Bi<sub>2</sub>Ir (Pa-3), (100)-oriented surface, slab: large
functional: the study of adsorption in BEEF-vdW (on RPBE's structures)
BEEF-vdW error estimate for E<sub>ads</sub>(H): 0.09 eV
BEEF-vdW error estimate for E<sub>ads</sub>(S): 0.13 eV
σ<sub>BEEF</sub>-vdW(ΔE<sub>ads</sub>(H) − ΔE<sub>ads</sub>(S)): 0.11 eV

MgPbPd<sub>2</sub> (I4/mmm), (114)-oriented surface, slab: large
functional: the study of adsorption in BEEF-vdW (on RPBE's structures)
BEEF-vdW error estimate for E<sub>ads</sub>(H): 0.10 eV
BEEF-vdW uncertainty in the adsorption energy of CO: 0.12 eV
σ<sub>BEEF</sub>-vdW(ΔE<sub>ads</sub>(H) − ΔE<sub>ads</sub>(CO)): 0.06 eV